Computed values

formula & system & theory & remark & ε(+1/-1) − E_VBM, In0.5Ga0.5As [eV] \\
\hline
interstitial hydrogen close to the interface between Al2O3 and In0.5Ga0.5As(110) & 0.2 Å into the amorphous Al2O3 from interface 2, the lower (110) face of In0.5Ga0.5As against Al2O3, bonded to 1 As at charge +1, bonded to 1 Al + 1 Ga at charge -1 & r2SCAN meta-GGA & one site in one model; one charge is only metastable; includes a wider rearrangement of the stack; the same calculation in HSE06 missed its lab check & 0.35 \\